Simulation summary

La2Mn2O3Se2 (I4/mmm) (spins ferromagnetic) was studied in PBE, where its net magnetic moment equals 1.07 μB per atom.
Within r²SCAN, TiO2 (P3121) (+0.5% uniaxial strain along [11-20]) is found to have a lattice constant a of 5.711 Å, a lattice constant c of 6.258 Å, a density of 2.243 g/cm³, a mean distance to the nearest neighbour of 1.809 Å, a shortest distance from Ti to its first shell of neighbours of 1.808 Å and a longest distance from Ti to its first shell of neighbours of 1.810 Å. Experimentally, unstrained TiO2 (tetragonal) has a density of 4.26 g/cm³ (colourless tetragonal form).
Ti2SiO (Cmmm) was studied in MACE-MPA-0 (machine-learned potential) (remark: doubtful: it relaxed to a cell whose proportions differ from the given one's by over 8%), where its volume equals 13.4 Å³ per atom.
Within r²SCAN, Al4PAs3 (Pmm2) (remark: doubtful: it includes the strain energy of another functional's geometry) is found to have a formation energy of -0.65 eV per atom.
tetragonal BaTiO3 (P4mm) (+0.5% uniaxial strain along [001]) was studied in PBE (remark: doubtful), where its hole mass (harmonic mean over directions) equals 1.285 m_e.
An ultrathin sheet of CdI2 (+0.8% biaxial strain in its plane) was studied in MS2, where its electron affinity equals 3.72 eV.
NiPdGeSi (Pm) (-1% biaxial strain in the (100) plane) was studied in PBEsol, where its volume equals 13.8 Å³ per atom.
TiVSi2 (Pmmm) (+1.2% shear strain between [100] and [010]) was studied in PBE, where its calculated band gap equals 0.00 eV.
MgCd2Te3 (Cmc21) was studied in PET-OMat-S (machine-learned potential), where its volume equals 35.7 Å³ per atom.
Within PBEsol, LiNbO3-type LiTaO3 (+2.4% biaxial strain in the (11-20) plane) (remark: doubtful) is found to have a shortest distance from O to its first shell of neighbours of 1.895 Å.
PdNi (Pm-3m) was studied in r²SCAN (remark: doubtful: it includes the strain energy of another functional's geometry), where its energy relative to the C2/m structure equals 47.36 meV/atom.
Ba2SnTiO6 (Pmm2) was studied in LDA, where its calculated smallest direct gap equals 2.182 eV.
TiNbC2 (P4/mmm) (+1.5% biaxial strain in the (001) plane) was studied in PBEsol, where its lattice constant a equals 3.146 Å, its lattice constant c equals 4.348 Å, its density equals 6.360 g/cm³, its mean distance to the nearest neighbour equals 2.174 Å, its shortest distance from C to its first shell of neighbours equals 2.174 Å and its longest distance from C to its first shell of neighbours equals 2.224 Å.
Cu2InAlTe4 (I-4) (+2.4% uniaxial strain along [110]) was studied in PBEsol, where its hole mass (harmonic mean over directions) equals 0.149 m_e, its energy relative to the unstrained cell equals 3.013 meV/atom and its uniaxial stress, positive in tension equals 1.468 GPa.
Within LAK, SnSi3C4 (P3m1) is found to have a calculated smallest direct gap of 3.344 eV.
Mg5HgS6 (P3m1) was studied in r²SCAN, where its volume equals 23.2 Å³ per atom.
Within TPSS, Zr2Ge2TeO (P4mm) is found to have a calculated band gap of 0.00 eV.
alpha-GaAsO4 (P3121) (+3% biaxial strain in the (11-20) plane) was studied in PBEsol (remark: doubtful), where its hole mass (harmonic mean over directions) equals 3.275 m_e.
Bi2Sb2STe5 (Pm) (+4.5% uniaxial strain along [100]) was studied in r2SCAN+rVV10, where its calculated band gap equals 0.00 eV.
Within mBJ, In4P2AsSb (Pm) (remark: doubtful: the gap is so narrow that the bands may be inverted) is found to have a hole mass (harmonic mean over directions) of 0.114 m_e.
spinel MgCo2O4 (started as Fd-3m) was studied in PBE, where its shear modulus (Hill average) equals 72.96 GPa, its Young's modulus (Hill average) equals 194.3 GPa, its energy relative to the Pmmn structure equals -70.03 meV/atom, its Poisson's ratio (Hill average) equals 0.332 and its longitudinal speed of sound in a polycrystal equals 7.591 km/s.
Within r²SCAN, AgAlS2 (P3m1) (+2% uniaxial strain along [1-100], other dimensions held) is found to have a mean electron effective mass of 0.22 electron masses.
Within CHGNet 0.3.0 (machine-learned potential), PtPdNi2Si4 (Pm) (-1% biaxial strain in the (100) plane) is found to have a volume of 13.6 Å³ per atom.
RbYCr2O6 (P4/mmm) (no spin) was studied in HSE06, where its calculated band gap equals 0.00 eV.